We ran HSE on the (20-1) surface of Ag2PdP2O7 in C2/c (ending in half a plane of PdO2 over O, from the bulk band edges) and found that its ionization potential is 8.08 eV.
When the (001) face of monoclinic Ba3SnP3 (barium tin phosphide) in P21/c (Ba termination above Ba and Sn, from the bulk band edges) is calculated with r2SCAN+rVV10, the ionization potential is 2.79 eV.